{"compound": "Li₄Mg₂Mn₂Sc₃AlO₁₂", "space_group": "P2", "method": "r2SCAN+U", "shear modulus [GPa]": 94, "Young's modulus [GPa]": 232}
{"compound": "magnesium metaphosphate", "space_group": "C2/c", "system": "(110) surface plane", "method": "r²SCAN", "ionisation energy [eV]": 7.81}
{"compound": "Fe₆AlB₆", "space_group": "Cmmm", "system": "(010) surface plane", "method": "RPBE", "remark": "on (010), nearest to Al", "activation barrier Ea for H₂O(ads) dissociation calculated with the RPBE functional [eV]": 0.31, "RPBE energy of the H₂O dissociation transition state relative to the gas-phase molecule and clean surface [eV]": -0.01}
{"compound": "La2BeGeO6", "space_group": "Fm-3m", "method": "r²SCAN", "high-frequency dielectric constant ε∞ (r2SCAN)": 4.74}
{"compound": "Hf₂N₂Po", "space_group": "P6₃/mmc", "method": "r²SCAN", "V/N [Å³ per atom]": 17.0}
{"compound": "olivine-type beryllium aluminate", "method": "HSE06", "band strength A of the most intense infrared absorption with the HSE06 hybrid functional [km/mol per formula unit]": 701, "volume-normalised total infrared band strength at the HSE06 level [km/mol per Å³]": 100.19, "relative contribution of the most intense peak to the total infrared intensity at the HSE06 level [%]": 12, "highest zone-centre vibrational wavenumber from HSE06, excluding the LO shift [cm-1]": 975}
{"compound": "KNa3Ga4Te8", "space_group": "P2", "method": "r2SCAN+rVV10", "density ρ [g cm⁻³]": 4.52, "atomisation energy per atom [eV atom⁻¹]": 2.99}
{"compound": "TaW₃", "space_group": "Pm-3n", "method": "r²SCAN", "density ρ [g cm⁻³]": 18.23, "signed distance to the hull of all other phases (positive above) [meV per atom]": 222, "atomisation energy per atom [eV atom⁻¹]": 7.84, "DOS(EF) [per eV per atom]": 0.74}
{"compound": "Mg₃CdIn₈S₁₆", "space_group": "P2/m", "method": "r2SCAN+rVV10", "donor level depth EC − ED (hydrogenic model) [meV]": 14.3, "donor Bohr radius [Å]": 39.0, "static relative permittivity εr screening a point charge": 12.8}
{"compound": "CuAl2-type Zr₂Ni", "system": "(112) surface plane, no spin", "method": "r²SCAN", "specific surface energy [J/m2]": 1.95}
{"compound": "GaCr₃O₆", "space_group": "Pna2₁", "method": "HSE06", "calculated Eg^dir [eV]": 3.93, "density ρ [g cm⁻³]": 5.31, "signed distance to the hull of all other phases (positive above) [meV per atom]": 36}
{"compound": "zinc tantalate", "space_group": "P321", "method": "r²SCAN", "K0 [GPa]": 158}
{"compound": "Cr₈PaSn₇GeAs₇O₄₈", "space_group": "Cmm2", "method": "r2SCAN+U", "formation energy per atom [eV atom⁻¹]": -1.96}
{"compound": "Sr2Al2Ge3", "space_group": "C2/m", "method": "r²SCAN", "V/N [Å³ per atom]": 25.1}
{"compound": "Sc₈Ag₄Ga₃Sn", "space_group": "Pm-3m", "system": "(211) surface plane", "method": "PBEsol", "specific surface energy [J/m2]": 1.44}
{"compound": "Ca₂Ta₆C₇", "space_group": "P-3m1", "method": "r²SCAN", "density ρ [g cm⁻³]": 10.67, "signed distance to the hull of all other phases (positive above) [meV per atom]": 64, "atomisation energy per atom [eV atom⁻¹]": 7.54, "DOS(EF) [per eV per atom]": 0.25}